Computed values

| Compound | Space group | Case | Method | Result | measured |
|---|---|---|---|---|---|
| PtTi | P-6m2, #187 | no spin | r2SCAN | mass density 12.89 g/cm3; crystal binding energy relative to isolated atoms 5.75 eV atom⁻¹; density of states at the Fermi energy 1.795 per eV per atom | - |
| CuRbO | I4/mmm, #139 | - | r2SCAN+rVV10 | mass density 4.30 g/cm3; energy relative to competing phases -55 meV per atom; crystal binding energy relative to isolated atoms 3.68 eV atom⁻¹ | - |
| MoY3O6 | R-3, #148 | - | r2SCAN | mass density 5.39 g/cm3; energy relative to competing phases 90 meV per atom; crystal binding energy relative to isolated atoms 6.84 eV atom⁻¹ | - |
| In7Ag5Na | Imm2, #44 | - | r2SCAN | mass density 7.94 g/cm3; energy relative to competing phases 21 meV per atom; crystal binding energy relative to isolated atoms 2.56 eV atom⁻¹; density of states at the Fermi energy 0.30 per eV per atom | - |
| ThCr2Si2-type Co2SrP2 | - | - | r2SCAN+rVV10 | mass density 5.46 g/cm3; energy relative to competing phases -73 meV per atom; crystal binding energy relative to isolated atoms 4.65 eV atom⁻¹; density of states at the Fermi energy 0.48 per eV per atom | - |
| Bi2SrNa | C2/m, #12 | no spin | r2SCAN | mass density 5.82 g/cm3; crystal binding energy relative to isolated atoms 2.45 eV atom⁻¹; density of states at the Fermi energy 0.29 per eV per atom | - |
| UCCl | C2/m, #12 | - | r2SCAN+rVV10 | mass density 7.93 g/cm3; energy relative to competing phases -23 meV per atom; crystal binding energy relative to isolated atoms 6.22 eV atom⁻¹; density of states at the Fermi energy 0.07 per eV per atom | - |
| FeZr26P27 | Fm-3m, #225 | - | r2SCAN | mass density 5.44 g/cm3; energy relative to competing phases 65 meV per atom; crystal binding energy relative to isolated atoms 5.97 eV atom⁻¹; density of states at the Fermi energy 0.45 per eV per atom | - |
| epsilon1-Cu3Ge | Pmmn, #59 | - | PBEsol | mass density 8.95 g/cm3; energy relative to competing phases -18 meV per atom; density of states at the Fermi energy 0.27 per eV per atom | - |
| NbBiO4 | Pnna, #52 | - | r2SCAN+rVV10 | mass density 7.35 g/cm3; energy relative to competing phases -35 meV per atom; crystal binding energy relative to isolated atoms 5.78 eV atom⁻¹ | NbBiO4 (phase not stated): density = 7.297 g/cm³ (from XRD lattice parameters) |
| TlSc31O64 | Cm, #8 | - | r2SCAN | mass density 4.27 g/cm3; energy relative to competing phases 83 meV per atom; crystal binding energy relative to isolated atoms 6.27 eV atom⁻¹ | - |
| LaP5 | P21/m | - | r2SCAN | mass density 3.72 g/cm3; energy relative to competing phases -14 meV per atom; crystal binding energy relative to isolated atoms 4.18 eV atom⁻¹ | - |
| Ga3Ti2 | P4/m, #83 | - | r2SCAN | mass density 6.54 g/cm3; energy relative to competing phases -6 meV per atom; crystal binding energy relative to isolated atoms 4.08 eV atom⁻¹; density of states at the Fermi energy 0.52 per eV per atom | - |
| Sc3SiTe2 | C2/m | - | r2SCAN | mass density 4.83 g/cm3; energy relative to competing phases 3 meV per atom; crystal binding energy relative to isolated atoms 4.74 eV atom⁻¹; density of states at the Fermi energy 0.43 per eV per atom | - |
| Ca7Zr8GeB16O48 | R3, #146 | - | r2SCAN | mass density 3.70 g/cm3; energy relative to competing phases 32 meV per atom; crystal binding energy relative to isolated atoms 6.83 eV atom⁻¹ | - |
| RuZr5Sb2 | Pbcn, #60 | - | PBEsol | mass density 7.96 g/cm3; energy relative to competing phases 55 meV per atom; density of states at the Fermi energy 0.90 per eV per atom | - |
| geikielite (TiMgO3) | R-3, #148 | - | r2SCAN | mass density 3.90 g/cm3; energy relative to competing phases -20 meV per atom; crystal binding energy relative to isolated atoms 6.22 eV atom⁻¹ | density = 3.84 g/cm³ (rhombohedral) |
| melilite-type MnBa2Ge2O7 | - | - | r2SCAN+U | mass density 4.85 g/cm3; energy relative to competing phases -26 meV per atom | - |
| Pd16O | I-43m, #217 | - | r2SCAN | mass density 11.35 g/cm3; crystal binding energy relative to isolated atoms 3.99 eV atom⁻¹; density of states at the Fermi energy 1.347 per eV per atom | - |
| Bi4Au3Nd3 | I-43d, #220 | - | r2SCAN+rVV10 | mass density 11.57 g/cm3; energy relative to competing phases -68 meV per atom | - |
| AlGeSe3 | P-31m, #162 | - | r2SCAN+rVV10 | mass density 4.75 g/cm3; energy relative to competing phases 12 meV per atom; crystal binding energy relative to isolated atoms 3.80 eV atom⁻¹ | - |
| BaRuB | P4/nmm | - | r2SCAN | mass density 5.36 g/cm3; energy relative to competing phases -4 meV per atom; crystal binding energy relative to isolated atoms 5.15 eV atom⁻¹; density of states at the Fermi energy 0.55 per eV per atom | - |
| TaAl8Sc7F48 | P-1, #2 | - | r2SCAN | mass density 3.18 g/cm3; energy relative to competing phases 31 meV per atom; crystal binding energy relative to isolated atoms 5.64 eV atom⁻¹ | - |
| AgCu2Ca2 | Cmmm, #65 | - | r2SCAN | mass density 4.86 g/cm3; energy relative to competing phases 38 meV per atom; crystal binding energy relative to isolated atoms 3.12 eV atom⁻¹; density of states at the Fermi energy 0.41 per eV per atom | - |